DFT results

We ran rev-vdW-DF2//r2SCAN+rVV10 on initially bare diamond(100), with symmetric dimers (2×1), after adsorbing 7.9 O per nm² (1.01 nm² cell) (remark: a rebuilt layer, which a real surface needn't reach; r2SCAN+rVV10 missed its lab check on level shifts; r2SCAN+rVV10's magnetism here may be an artefact) and found that its ΔV_vac relative to the unmodified surface, referenced to the bulk-like potential in the slab interior is 1.73 eV.